{"compound": "SnMoSe4", "system": "isolated sheet", "method": "PBEsol", "vacuum work function [eV]": 5.38}
{"compound": "VSn2S6", "system": "isolated sheet, +2% biaxial strain in its plane", "method": "r2SCAN", "vacuum work function [eV]": 6.37}
{"compound": "CuS", "system": "isolated sheet, on the lattice of FeS", "method": "PBE", "vacuum work function [eV]": 6.16}
{"compound": "ZnSiSe3", "system": "isolated sheet", "method": "r2SCAN", "remark": "doubtful", "vacuum work function [eV]": 5.30}